Relaxed structures from a DFT study of an ordered monolayer of the phosphonic acid C8H19O3P (R-PO(OH)2 → RPO3* + H2, R = octyl) on bare Al(111)

They can include metastable forms, forms that only their symmetry keeps from distorting, and reference structures, such as a clean host or a free molecule. Many lattices were held, and may come from another functional. Learned potentials proposed many of the starting structures, and made any amorphous part.

A slab (12 Al, 8 C, 17 H, 3 O and 1 P atoms), relaxed in rev-vdW-DF2 with the first 6 atoms held:
41
Lattice="-4.2304 -2.4424 0 0 -4.8848 0 0 0 42" pbc="T T F"
Al -2.82 -3.257 1
Al 0 -3.257 1
Al -1.41 -0.814 1
Al -1.41 -4.071 3.303
Al -2.82 -1.628 3.303
Al 0 -1.628 3.303
Al -2.828 -4.888 5.66
Al 0 -4.881 5.659
Al -1.408 -2.449 5.779
Al -1.42 -5.629 8.018
Al -2.887 -3.289 8.042
Al -4.187 -5.728 8.093
O -1.434 -0.964 9.847
O -2.703 -3.161 9.877
O -0.168 -3.157 9.942
P -1.449 -2.414 10.396
C -1.559 -2.303 12.181
H -0.364 -0.506 12.232
H -2.56 -1.866 12.356
H -1.573 -3.326 12.596
H -3.736 -4.388 12.785
C -0.482 -1.429 12.828
H -1.84 -5.472 14.278
C -0.848 -1.082 14.273
H -3.926 -6.582 14.385
H -0.977 -2.013 14.858
H -3.087 -3.116 15.022
C -4.075 -2.618 14.982
H -1.276 -4.183 16.344
C -0.287 -4.68 16.395
H -3.368 -5.294 16.522
H -0.444 -0.715 16.99
C -3.534 -6.21 17.123
H -2.547 -1.825 17.183
C -3.989 -5.816 18.529
H -0.738 -2.864 18.464
H -2.811 -3.99 18.681
H -4.163 -6.73 19.125
C -2.988 -4.917 19.249
H -2.016 -5.425 19.362
H -3.336 -4.634 20.255

A slab (12 Al, 8 C, 17 H, 3 O and 1 P atoms), relaxed in rev-vdW-DF2 with the first 6 atoms held:
41
Lattice="-4.2304 -2.4424 0 0 -4.8848 0 0 0 42" pbc="T T F"
Al -2.82 -3.257 1
Al 0 -3.257 1
Al -1.41 -0.814 1
Al -1.41 -4.071 3.303
Al -2.82 -1.628 3.303
Al 0 -1.628 3.303
Al -2.811 -4.883 5.697
Al -0.009 -4.881 5.698
Al -1.407 -2.44 5.699
Al -4.175 -5.669 8.042
Al -2.868 -3.226 8.029
Al -1.408 -0.872 8.088
O -1.411 -5.518 9.936
O -2.677 -3.324 9.86
O -0.139 -3.326 9.878
P -1.412 -4.039 10.398
C -1.441 -3.903 12.185
H -3.593 -4.043 12.259
H -1.324 -2.82 12.371
H -0.542 -4.402 12.588
H -2.768 -5.517 12.774
C -2.727 -4.413 12.839
C -2.827 -3.948 14.293
H -2.76 -2.841 14.314
H -0.753 -1.601 14.424
H -1.948 -4.311 14.862
H -4.162 -5.478 15.05
C -4.105 -4.372 15.012
C -4.205 -3.803 16.428
H -4.157 -2.697 16.377
H -2.13 -1.482 16.576
H -3.318 -4.115 17.013
H -1.279 -2.88 17.239
C -1.242 -1.775 17.17
H -1.341 -4.956 18.497
C -1.353 -1.175 18.573
H -3.518 -6.238 18.759
H -0.456 -1.449 19.158
C -2.607 -1.624 19.317
H -2.612 -2.719 19.449
H -2.677 -6.051 20.317

A slab (12 Al, 8 C, 17 H, 3 O and 1 P atoms), relaxed in rev-vdW-DF2 with the first 6 atoms held:
41
Lattice="-4.2304 -2.4424 0 0 -4.8848 0 0 0 42" pbc="T T F"
Al -2.82 -3.257 1
Al 0 -3.257 1
Al -1.41 -0.814 1
Al -1.41 -4.071 3.303
Al -2.82 -1.628 3.303
Al 0 -1.628 3.303
Al -2.817 -4.882 5.657
Al -0.004 -4.885 5.658
Al -1.413 -2.434 5.781
Al -4.174 -5.731 8.023
Al -2.876 -3.288 8.042
Al -1.41 -5.636 8.076
O -2.674 -3.18 9.878
O -0.142 -3.19 9.853
O -1.401 -0.992 9.921
P -1.401 -2.467 10.398
H -2.444 -4.422 12.213
C -1.346 -2.557 12.199
H -0.326 -2.906 12.433
H -1.439 -1.534 12.602
C -2.381 -3.501 12.82
H -3.383 -3.036 12.765
H -1.019 -4.322 14.277
C -2.018 -3.842 14.267
H -3.159 -5.679 14.367
H -1.906 -2.909 14.853
C -3.015 -4.76 14.969
H -4.006 -4.268 15.011
H -1.587 -5.651 16.326
C -2.573 -5.149 16.38
H -3.729 -6.973 16.502
H -2.41 -4.232 16.979
C -3.56 -6.059 17.105
H -0.315 -3.114 17.167
H -2.127 -2.085 18.441
C -3.105 -6.459 18.509
H -0.055 -0.958 18.656
H -2.928 -5.548 19.109
C -4.105 -2.476 19.228
H -0.846 -4.412 19.35
H -3.75 -2.765 20.23

A slab (12 Al, 8 C, 17 H, 3 O and 1 P atoms), relaxed in rev-vdW-DF2 with the first 6 atoms held:
41
Lattice="-4.2304 -2.4424 0 0 -4.8848 0 0 0 42" pbc="T T F"
Al -2.82 -3.257 1
Al 0 -3.257 1
Al -1.41 -0.814 1
Al -1.41 -4.071 3.303
Al -2.82 -1.628 3.303
Al 0 -1.628 3.303
Al -2.829 -4.888 5.689
Al -0.01 -4.869 5.71
Al -1.403 -2.437 5.659
Al -2.804 -3.256 7.867
Al -1.425 -0.835 7.955
Al -0.75 -0.503 10.433
O -0.299 -3.724 10.89
O -3.629 -3.849 11.205
O -2.086 -5.804 11.6
P -3.544 -5.308 11.695
C -4.043 -5.313 13.427
H -0.781 -2.335 13.433
H -0.653 -4.861 13.496
H -3.322 -4.68 13.976
C -4.2 -6.678 14.097
H -3.228 -2.322 14.116
C -0.522 -4.094 15.518
H -1.459 -3.503 15.478
H -1.505 -1.133 15.599
H -4.051 -5.94 16.132
C -0.809 -0.534 16.218
H -4.107 -3.572 16.287
H -2.331 -4.635 17.536
C -1.402 -5.234 17.615
H -2.402 -2.265 17.731
H -0.709 -4.627 18.229
C -1.709 -1.655 18.342
H -0.781 -2.253 18.431
H -3.24 -5.73 19.631
C -2.312 -1.439 19.731
H -3.305 -3.373 19.898
H -1.622 -5.705 20.333
C -2.615 -2.736 20.475
H -1.696 -3.32 20.648
H -3.076 -2.54 21.456

A slab (28 Al, 16 C, 34 H, 6 O and 2 P atoms), relaxed in rev-vdW-DF2 with the first 14 atoms held:
86
Lattice="-9.8709 -2.4424 0 0 -4.8848 0 0 0 42" pbc="T T F"
Al -7.051 -5.699 1
Al -4.23 -5.699 1
Al -8.461 -3.257 1
Al -5.641 -3.257 1
Al -2.82 -3.257 1
Al 0 -3.257 1
Al -1.41 -0.814 1
Al -8.461 -6.513 3.303
Al -7.051 -4.071 3.303
Al -4.23 -4.071 3.303
Al -1.41 -4.071 3.303
Al -5.641 -1.628 3.303
Al -2.82 -1.628 3.303
Al 0 -1.628 3.303
Al -5.671 -4.874 5.606
Al -2.866 -4.875 5.562
Al -1.407 -2.489 5.571
Al -9.817 -2.436 5.581
Al -7.045 -2.437 5.627
Al -4.241 -2.446 5.725
Al -8.466 -4.88 5.763
Al -1.407 -0.817 7.73
Al -4.241 -5.622 7.942
Al -2.755 -3.301 8.041
Al -7.043 -5.718 8.116
Al -5.705 -3.276 8.079
Al -0.079 -3.303 8.136
Al -8.496 -3.196 8.101
O -4.166 -5.822 9.765
O -8.55 -3.414 9.947
O -5.451 -3.123 9.925
O -2.909 -3.131 9.88
O -9.795 -5.61 9.983
O -7.244 -5.59 9.966
P -4.172 -2.369 10.363
P -8.521 -4.873 10.476
H -2.83 -5.288 11.827
C -4.086 -2.145 12.135
C -8.515 -4.823 12.273
H -7.263 -3.061 12.306
H -1.947 -1.849 12.321
H -5.029 -1.645 12.421
C -2.874 -1.275 12.505
H -8.529 -5.866 12.639
H -6.39 -4.557 12.622
H -9.476 -4.362 12.565
H -4.063 -3.129 12.632
C -7.334 -4.025 12.844
H -1.757 -3.89 13.614
C -2.93 -0.793 13.952
H -3.89 -5.149 14.119
H -0.814 -0.387 14.175
C -1.777 -4.744 14.319
C -7.463 -3.769 14.35
H -6.284 -1.961 14.313
H -8.432 -3.27 14.55
H -2.943 -1.658 14.643
H -5.361 -3.406 14.736
H -7.5 -4.732 14.897
C -6.332 -2.899 14.901
H -0.714 -2.423 15.458
C -1.868 -4.231 15.755
H -2.837 -3.71 15.893
H -9.632 -6.248 16.002
C -0.731 -3.29 16.147
H -5.301 -5.609 16.246
C -6.468 -2.541 16.382
H -1.891 -5.091 16.451
H -7.44 -2.037 16.549
H -4.368 -2.143 16.727
C -5.341 -1.634 16.877
H -6.498 -3.465 16.991
H -9.527 -3.419 17.308
C -0.832 -2.792 17.589
H -1.803 -2.28 17.724
H -8.589 -4.807 17.897
C -9.563 -4.295 17.976
H -4.271 -4.291 18.184
C -5.472 -6.107 18.343
H -0.851 -3.661 18.274
H -6.44 -5.591 18.49
H -3.359 -0.831 18.727
C -4.331 -5.2 18.806
H -9.666 -3.928 19.009
H -5.511 -2.128 18.976
H -4.458 -4.885 19.853

A slab (28 Al, 16 C, 34 H, 6 O and 2 P atoms), relaxed in rev-vdW-DF2 with the first 14 atoms held:
86
Lattice="-5.6405 -4.8848 0 1.4101 -7.3272 0 0 0 42" pbc="T T F"
Al -4.23 -10.584 1
Al -2.82 -8.141 1
Al 0 -8.141 1
Al -4.23 -5.699 1
Al -1.41 -5.699 1
Al -2.82 -3.257 1
Al 0 -3.257 1
Al -4.23 -8.956 3.303
Al -1.41 -8.956 3.303
Al -2.82 -6.513 3.303
Al 0 -6.513 3.303
Al -4.23 -4.071 3.303
Al -1.41 -4.071 3.303
Al 0 -1.628 3.303
Al -4.196 -7.332 5.592
Al -0.011 -4.952 5.584
Al -1.43 -2.428 5.573
Al -2.851 -9.807 5.688
Al -5.631 -4.906 5.713
Al -2.828 -4.918 5.691
Al -1.402 -7.357 5.773
Al -0.002 -3.279 7.796
Al -2.76 -3.243 7.917
Al -4.318 -10.551 8.147
Al -2.891 -8.194 8.077
Al -4.259 -5.821 8.122
Al -1.405 -5.65 8.123
Al 0.059 -8.211 8.154
O -2.909 -3.388 9.723
O -2.734 -8.047 9.917
O -4.021 -10.635 9.991
O -0.197 -8.132 9.997
O -1.379 -5.894 9.967
O -4.238 -5.534 9.962
P -4.134 -4.051 10.405
P -1.46 -7.362 10.47
H -1.979 -2.778 11.924
H -1.715 -4.5 11.98
C -3.802 -3.926 12.173
C -1.541 -7.376 12.27
C -2.307 -3.693 12.446
H -3.005 -10.424 12.569
H -1.873 -8.386 12.566
H 0.557 -7.74 12.567
H -2.348 -6.678 12.56
H 0.129 -6.029 12.561
H -4.16 -4.852 12.655
C -0.202 -7.02 12.924
H 0.116 -4.068 13.684
H -0.232 -2.343 13.664
C -1.98 -3.59 13.934
C -0.499 -3.289 14.174
H -2.601 -2.801 14.404
C -0.241 -7.032 14.455
H -2.259 -4.529 14.45
H -4.148 -10.649 14.689
H -5.196 -5.046 14.68
H -0.603 -8.016 14.808
H -0.977 -6.291 14.818
C 1.133 -6.742 15.062
H -3.658 -8.522 15.378
H -4.037 -6.8 15.41
C -0.125 -3.199 15.652
C -4.288 -7.767 15.889
H -0.748 -2.427 16.143
H -0.381 -4.152 16.153
C 1.202 -6.738 16.589
H -2.694 -10.349 16.686
H -3.734 -4.744 16.668
H 0.867 -7.716 16.983
H 0.497 -5.99 16.998
H -1.789 -8.15 17.135
C -4.434 -3.998 17.091
H -2.164 -6.418 17.155
C -3.912 -7.709 17.37
C -2.436 -7.388 17.601
H -4.16 -8.677 17.843
H -4.543 -6.956 17.875
C -4.286 -3.982 18.613
H -2.188 -7.347 18.673
H -2.147 -4.404 18.651
H -2.546 -2.671 18.686
H -3.572 -10.567 19.043
H -4.594 -4.96 19.024
C -2.857 -3.662 19.054
H -2.755 -3.66 20.149

A slab (28 Al, 16 C, 34 H, 6 O and 2 P atoms), relaxed in rev-vdW-DF2 with the first 14 atoms held:
86
Lattice="-9.8709 -2.4424 0 0 -4.8848 0 0 0 42" pbc="T T F"
Al -7.051 -5.699 1
Al -4.23 -5.699 1
Al -8.461 -3.257 1
Al -5.641 -3.257 1
Al -2.82 -3.257 1
Al 0 -3.257 1
Al -1.41 -0.814 1
Al -8.461 -6.513 3.303
Al -7.051 -4.071 3.303
Al -4.23 -4.071 3.303
Al -1.41 -4.071 3.303
Al -5.641 -1.628 3.303
Al -2.82 -1.628 3.303
Al 0 -1.628 3.303
Al -5.694 -4.865 5.6
Al -2.765 -4.865 5.616
Al -4.224 -2.475 5.562
Al -7.075 -2.448 5.638
Al -8.479 -4.871 5.662
Al -0.006 -4.874 5.658
Al -1.403 -2.443 5.678
Al -4.23 -5.69 7.744
Al -7.052 -5.759 7.95
Al -5.584 -3.223 8.018
Al -9.866 -5.675 8.11
Al -8.536 -3.228 8.082
Al -2.899 -3.228 8.135
Al -1.458 -0.861 8.106
O -6.99 -5.561 9.772
O -8.276 -3.377 9.926
O -5.733 -3.364 9.86
O -0.189 -3.357 9.961
O -2.74 -3.334 9.986
O -1.498 -0.649 9.952
P -6.991 -4.124 10.36
P -1.466 -4.073 10.478
H -5.6 -6.051 11.813
C -6.885 -4.332 12.131
H -4.741 -4.592 12.313
C -1.453 -4.126 12.276
H -0.188 -0.995 12.293
H -7.817 -4.842 12.432
C -5.658 -5.182 12.495
H -9.199 -6.823 12.629
H -2.411 -4.595 12.568
H -6.869 -3.343 12.621
H -1.472 -3.086 12.648
C -0.268 -4.923 12.842
H -4.508 -2.556 13.583
C -5.706 -5.674 13.939
H -6.659 -6.215 14.104
H -3.587 -1.167 14.167
H -9.065 -4.544 14.297
C -4.543 -1.711 14.299
C -0.4 -0.312 14.344
H -1.362 -0.829 14.533
H -5.728 -4.812 14.635
H -8.166 -3.089 14.738
H -0.456 -4.241 14.902
C -9.13 -3.613 14.894
H -3.448 -4.027 15.408
C -4.633 -2.244 15.727
H -5.595 -2.78 15.854
H -2.522 -2.638 15.98
C -3.484 -3.172 16.11
H -8.067 -5.783 16.221
C -9.266 -3.989 16.37
H -4.672 -1.393 16.434
H -0.358 -2.071 16.528
H -7.16 -4.352 16.717
C -8.124 -4.88 16.861
H -9.315 -3.072 16.988
H -2.368 -0.593 17.223
C -3.583 -3.696 17.543
H -4.545 -4.229 17.666
C -2.426 -4.621 17.914
H -1.463 -4.087 17.856
H -7.036 -2.228 18.142
H -3.62 -2.84 18.243
C -8.25 -5.308 18.323
H -9.212 -5.834 18.465
H -6.133 -5.687 18.698
C -7.101 -6.211 18.774
H -2.526 -5.02 18.936
H -8.296 -4.41 18.966
H -7.224 -6.538 19.818

A slab (16 Al, 8 C, 17 H, 3 O and 1 P atoms), relaxed in rev-vdW-DF2 with the first 8 atoms held:
45
Lattice="-5.6405 0 0 0 -4.8848 0 0 0 42" pbc="T T F"
Al -2.82 -3.257 1
Al 0 -3.257 1
Al -4.23 -0.814 1
Al -1.41 -0.814 1
Al -4.23 -4.071 3.303
Al -1.41 -4.071 3.303
Al -2.82 -1.628 3.303
Al 0 -1.628 3.303
Al -2.789 -4.854 5.625
Al -0.029 -4.862 5.628
Al -4.231 -2.467 5.619
Al -1.419 -2.427 5.846
Al -4.213 -0.8 7.797
Al -5.569 -3.277 8.11
Al -1.407 -0.725 8.052
Al -2.881 -3.274 8.21
O -0.099 -3.118 9.95
O -1.38 -0.931 9.882
O -2.649 -3.109 10.061
P -1.352 -2.366 10.476
H -5.551 -0.454 11.87
C -1.188 -2.165 12.25
H -4.674 -1.921 12.308
H -2.103 -1.65 12.595
C -5.573 -1.324 12.552
H -1.157 -3.157 12.733
H -4.339 -3.958 13.509
C -5.508 -0.826 13.995
H -3.374 -0.458 14.021
C -4.31 -4.792 14.238
H -0.799 -0.275 14.231
H -5.477 -1.681 14.697
H -3.107 -2.456 15.166
C -4.244 -4.231 15.659
H -2.116 -3.832 15.654
H -5.184 -3.689 15.879
C -3.057 -3.296 15.887
H -4.201 -0.181 16.385
H -1.793 -0.977 16.798
C -2.978 -2.738 17.309
H -0.832 -2.355 17.374
H -3.914 -2.196 17.537
C -1.78 -1.811 17.518
H -2.93 -3.577 18.027
H -1.767 -1.381 18.531

A slab (16 Al, 8 C, 17 H, 3 O and 1 P atoms), relaxed in rev-vdW-DF2 with the first 8 atoms held:
45
Lattice="2.8203 4.8848 0 -2.8203 4.8848 0 0 0 42" pbc="T T F"
Al 0 1.628 1
Al -1.41 4.071 1
Al 1.41 4.071 1
Al 0 6.513 1
Al 0 3.257 3.303
Al -1.41 5.699 3.303
Al 1.41 5.699 3.303
Al 0 8.141 3.303
Al -2.798 4.901 5.622
Al -0.026 4.901 5.622
Al -1.41 7.302 5.622
Al -1.416 2.453 5.884
Al 1.411 4.061 7.807
Al 0.059 1.578 8.152
Al -0.064 6.475 8.201
Al -1.402 4.132 8.263
O -0.145 1.659 9.983
O 0.138 6.587 10.042
O -1.378 3.873 10.112
P 1.431 7.272 10.558
H 1.625 4.957 11.999
C 1.526 7.106 12.339
H -0.266 2.521 12.607
H 0.154 5.492 12.814
C 1.247 5.654 12.771
H 0.837 7.823 12.816
H 1.687 3.176 13.791
H 0.183 0.496 13.989
C 1.904 5.307 14.108
C 1.539 3.91 14.61
H 0.457 3.874 14.85
H 1.631 6.058 14.874
H -0.734 6.228 15.518
H 0.608 8.372 15.568
C -0.469 8.354 15.827
C -0.843 6.964 16.34
H 0.905 2.065 16.616
H 2.227 4.208 16.643
H -0.292 4.364 17.253
H 1.063 6.517 17.258
C -0.008 6.51 17.538
C -0.399 5.122 18.046
H -1.451 5.104 18.377
H -0.112 7.248 18.354
H 0.225 4.808 18.897

A slab (16 Al, 8 C, 17 H, 3 O and 1 P atoms), relaxed in rev-vdW-DF2 with the first 8 atoms held:
45
Lattice="-5.6405 0 0 0 -4.8848 0 0 0 42" pbc="T T F"
Al -2.82 -3.257 1
Al 0 -3.257 1
Al -4.23 -0.814 1
Al -1.41 -0.814 1
Al -4.23 -4.071 3.303
Al -1.41 -4.071 3.303
Al -2.82 -1.628 3.303
Al 0 -1.628 3.303
Al -4.197 -2.419 5.629
Al -1.437 -2.412 5.628
Al -5.636 -0.025 5.621
Al -2.808 -4.87 5.848
Al -0.008 -3.244 7.801
Al -2.817 -3.17 8.062
Al -4.295 -0.836 8.116
Al -1.341 -0.833 8.206
O -2.839 -3.381 9.892
O -4.118 -0.684 9.954
O -1.569 -0.674 10.057
P -2.864 -4.819 10.48
H -4.315 -2.926 11.896
C -3.024 -4.63 12.256
H -5.18 -4.405 12.316
H -2.114 -4.108 12.602
C -4.286 -3.805 12.568
H -3.043 -0.742 12.732
H -5.538 -1.574 13.55
C -4.356 -3.324 14.017
H -0.851 -2.973 14.045
H -3.428 -2.77 14.261
C -5.561 -2.417 14.269
H -4.383 -4.188 14.709
H -1.15 -0.104 15.221
C -5.634 -1.872 15.695
H -2.125 -1.498 15.697
H -4.699 -1.323 15.923
C -1.191 -0.951 15.933
H -0.029 -2.715 16.412
H -2.481 -3.539 16.884
C -1.272 -0.411 17.362
H -3.424 -0.056 17.436
H -0.342 -4.743 17.594
C -2.482 -4.388 17.588
H -1.306 -1.26 18.069
H -2.498 -3.977 18.61
